Calculated properties

We ran PBEsol on the neutral germanium vacancy (site 14 of 15) in ordered Sn$_{0.0625}$Ge$_{0.9375}$ in R3m (in the tin-rich limit, using a cell of 48 atoms) (remark: doubtful) and found that its ΔE$_f$ is 2.28 eV.

When the neutral gallium vacancy (next to 1 P and 3 Sb) in ordered In$_{0.5}$Ga$_{0.5}$P$_{0.25}$Sb$_{0.75}$ in P3m1 (pure-element reservoirs, 32-atom supercell) is calculated with MS0 (remark: doubtful: it includes the strain energy of another functional's geometry), the ΔE$_f$ is 2.54 eV.

When a neutral scandium interstitial in Ca$_2$ScPt$_7$P$_3$ in I$\bar{4}$m2 (pure-element reservoirs, 26-atom supercell) is calculated with BEEF-vdW (remark: doubtful: it includes the strain energy of another functional's geometry), the ΔE$_f$ is 0.51 eV.

We ran PBEsol on neutral yttrium on the tin site in Y$_6$CoSn$_2$ in P31m (pure-element reservoirs, 27-atom supercell) and found that its ΔE$_f$ is 2.16 eV.

When the neutral nitrogen vacancy in Y$_2$PtN$_2$ in I4/mmm (pure-element reservoirs, 25-atom supercell) is calculated with PBEsol, the ΔE$_f$ is 2.32 eV.

We ran HSE06 on a neutral barium interstitial in BaHAt in P4/nmm (pure-element reservoirs, 24-atom supercell) (remark: doubtful: it includes the strain energy of another functional's geometry) and found that its ΔE$_f$ is 4.40 eV.

When neutral gallium on the indium site in ordered In$_{0.5}$Ga$_{0.5}$F$_3$ in P$\bar{3}$1c (pure-element reservoirs, 48-atom supercell) is calculated with r2SCAN+D3(BJ)-ATM (remark: doubtful: it includes the strain energy of another functional's geometry), the ΔE$_f$ is -0.04 eV.

We ran r2SCAN on a neutral O interstitial in LaScZn2 in P4/mmm (32-atom cell, from the pure elements) and found that its ΔE$_f$ is -4.69 eV.